Computed values

[r2SCAN] a-InGaZnO₄ at a low density of 5.53 g/cm³, In atom (bonded to 6 O; 2.79 Å from the defect) at an O vacancy holding one H (charge -1; as H on metal; the missing O was bonded to 2 In, 1 Ga and 1 Zn; nearest metals Zn at 1.9 Å, Ga at 2.0 Å, In at 2.6 Å, In at 2.8 Å and Ga at 3.2 Å) (remark: such values missed their lab check, which had only other elements; a learned potential made the glass; metals trap two of the electrons, and in HSE06 such forms are almost never as stable as charge +1): ¹¹⁵In NMR quadrupolar coupling parameter C_Q = 216 MHz, quadrupolar asymmetry = 0.56
[rev-vdW-DF2] α-Al₂O₃ (surface orientation (0001), no adsorbates), ordered monolayer of the thiol C11H24OS (R-SH → RS* + H*, R = 11-hydroxyundecyl, H* on a surface anion), coverage 5.11 molecules nm⁻², 1 per surface cell: number of gauche torsions along the tails, Ng = 0 per cell, ⟨N_bonds⟩ (molecule–surface) = 1 per molecule, S(molecule)–Al(surface) bond length = 2.22 Å
[transition-state theory on rev-vdW-DF2//r2SCAN+rVV10] amorphous HfO₂ with 6.7 OH/nm², reaction [C6H5S]* + HfCp(NMe2)3 → NMe2* + [C6H5S]Hf(C5H5)(NMe2)2 (HfCp(NMe2)3 = (cyclopentadienyl)tris(dimethylamido)hafnium) at a full inhibitor layer of benzenethiol (bound by PhSH + OH* → C6H5S* + H2O; 4.2 per nm²), lateral cell area 1.19 nm², under 10 Pa of gas (remark: not checked against measurements; a higher saddle may lie on the way; from a constrained structure, not a true saddle; one patch of a glass that a learned potential made; with estimated vibrations): log10[k(250 °C)/s⁻¹] for the adsorbed precursor state reacting = -26.6
[PBEsol ΔSCF on r2SCAN+rVV10 geometries] silanol-terminated SiO₂ (α-cristobalite, (101) face) with 4.9 single ≡Si–OH sites per nm², C atom (in a molecule with no bond to the surface; bonded to 2 O and C) of intact adsorbed CF3COOH, adsorbate coverage of 0.61 per nm² (remark: its lab check passed, but had no case like this; less sure, as electrons probably drifted into a level that the hole pulls down): EB(C 1s) (adsorbate-free surface E_vac = 0, calibrated to one experimental line) = 295.64 eV
[transition-state theory on optB88-vdW//r2SCAN+rVV10] Si(100)-(2×1), with one H on each dimer atom, reaction Si-H* + MoCl5 → Si-Cl* + MoHCl4 at a full inhibitor layer of butylphosphonic acid (bound by BuPO3H2 + H* → PC4H10O3* + H2; 5.1 per nm²), 1.18 nm² cell, gas at 10 Pa (remark: not checked against measurements; a surface atom is drawn up, over an unknown barrier; from a constrained structure, not a true saddle; other bonds change too; the final products' energy is unknown; with estimated vibrations): log10 of the net turnover frequency in s⁻¹ at 250 °C, neglecting competing reactions = -19.8, log10 of the net turnover frequency in s⁻¹ at 400 °C, neglecting competing reactions = -15.5, log10 of the net turnover frequency in s⁻¹ at 550 °C, neglecting competing reactions = -12.7
[ωB97M(2)//PBE0-D3(BJ)] the gas-phase reaction TaBr5 + H2O → TaBr4(OH) + HBr (remark: not checked against measurements): reaction enthalpy change, ΔH_rxn (298 K) = -1.3 kJ/mol
[PBEsol ΔSCF on r2SCAN+rVV10 geometries] clean (110) surface of molybdenum, N atom (in C2H6N; bonded to 2 C, and to 2 Mo of the surface) of the adsorbed product of the step Hf(NMe2)4 → Hf(NMe2)3* + NMe2*, adsorbate coverage of 0.89 per nm² (remark: not checked against measurements; the product may have lower forms): ΔBE(N 1s) vs. N bonded to 2 C and Hf in Hf(NMe2)4(g) after adding Φ of the adsorbate-free surface = 0.29 eV
[HISS] an O vacancy in amorphous In-Ga-Zn oxide (In:Ga:Zn = 1:2:1), 171-atom sample no. 2 (remark: a learned potential made the glass; not checked against measurements; corrected for the glass's own relaxation): long-range Em from the lowest-energy site in the +2 charge state = 1.50 eV
[r2SCAN] gallium arsenide (GaAs) (space group F4̄3m), Frank partial of interstitial type, Burgers vector 1/3⟨111⟩, line along ⟨110⟩, fault plane (111), core structure: 5/7 ring, with every atom fourfold, dipole array with cores 20 Å apart (remark: not checked against measurements; the cell has little or no gap, so it may not be converged): θ_min at the As core = 83 degrees, widest bond angle at the arsenic core = 136 degrees
[r2SCAN+rVV10] PhNH2 on bare Ru(0001), undissociated, 0.99 molecules/nm²: surface deformation energy = 0.19 eV, deformation energy of the adsorbate = 0.96 eV, interaction energy (E_int) of the distorted fragments, adsorbate and surface = -4.62 eV, nonlocal dispersion contribution to the adsorption energy = -0.87 eV
[PBEsol on r2SCAN geometries] gallium nitride (GaN) (space group P6₃mc), Si on Ga's site at the extrinsic stacking fault on (0001), net charge +1 e (remark: not checked against measurements): dopant segregation energy at the site closest to the fault plane, taken from the side of the polar fault with the lower dopant energy, negative values meaning segregation is favored = 0.095 eV, minimum segregation energy over sites near the planar fault, for the side of the polar fault on which the defect has the lower energy, negative if bound to the fault = 0.011 eV
[LAK on r2SCAN geometries] amorphous In-Ga-Zn-O (In:Ga:Zn = 1:1:2), Ga atom (neighbours O at 1.83, 1.83, 1.85 and 1.89 Å; nearest metal Ga at 2.87 Å; 2.71 Å from the defect) at interstitial H (charge 0; as H on metal; nearest metals Zn at 1.8 Å, Ga at 2.7 Å, Zn at 2.9 Å, In at 2.9 Å and In at 3.2 Å) (remark: a learned potential made the glass; the structure isn't a minimum in HSE06; the isotropic part lacks core polarization; this form is never the stable one in HSE06): Fermi contact term of the ⁶⁹Ga nucleus = -26.7 MHz, ⁶⁹Ga principal HFCC (smallest in magnitude) = -25.9 MHz, intermediate-magnitude principal component of the gallium-69 hyperfine interaction = -26.7 MHz, ⁶⁹Ga HFC tensor principal value of greatest magnitude = -27.4 MHz